First-principles data

## half-Heusler TiNiGe in F-43m, +0.8% uniaxial strain along [111]
HSEsol results
calculated smallest valence-to-conduction band gap at the same k-point: 1.797 eV
hole effective mass (harmonic mean over directions): 0.736 m₀
strain energy: 0.733 meV per atom
uniaxial stress (+ tensile, − compressive): 2.201 GPa